When amorphous Sn0.61Si0.18Ga0.11Zn0.1O1.845 is calculated with r2SCAN (remark: a learned potential made the glass), the static dielectric constant is 13.6.

We ran r2SCAN on amorphous Al0.4Nb0.28Hf0.25Sc0.07O1.905 (remark: a learned potential made the glass) and found that its static dielectric constant is 13.4.

When amorphous aluminum lanthanum oxynitride (La/(Al+La) = 0.2, N/(N+O) = 0.32) is calculated with r2SCAN (remark: a learned potential made the glass), the static dielectric constant is 13.1.

We ran r2SCAN on amorphous Si53Mg39B8 oxynitride with 15% N (remark: a learned potential made the glass) and found that its static dielectric constant is 6.93.

When amorphous Sn0.49Ga0.29In0.22O1.75 is calculated with r2SCAN (remark: a learned potential made the glass), the static dielectric constant is 14.3.

When amorphous silicon zirconium oxynitride (Zr/(Si+Zr) = 0.19, N/(N+O) = 0.65) is calculated with r2SCAN (remark: a learned potential made the glass), the static dielectric constant is 9.64.

We ran r2SCAN on amorphous aluminum silicon boron oxynitride (Si/(Al+Si+B) = 0.4, B/(Al+Si+B) = 0.07, N/(N+O) = 0.13) (remark: a learned potential made the glass) and found that its static dielectric constant is 6.76.

When amorphous Ga0.72Mg0.18Sn0.1O1.46 is calculated with r2SCAN (remark: a learned potential made the glass), the static dielectric constant is 11.5.

When amorphous In0.92Hf0.08O1.54 is calculated with r2SCAN (remark: a learned potential made the glass), the static dielectric constant is 17.1.

When amorphous Hf0.64Si0.36O2 is calculated with r2SCAN (remark: a learned potential made the glass), the static dielectric constant is 11.8.

We ran r2SCAN on amorphous As0.46Se0.54 (remark: a learned potential made the glass) and found that its static dielectric constant is 11.0.

When amorphous La58Zr27Al15 oxide is calculated with r2SCAN (remark: a learned potential made the glass), the static dielectric constant is 24.4.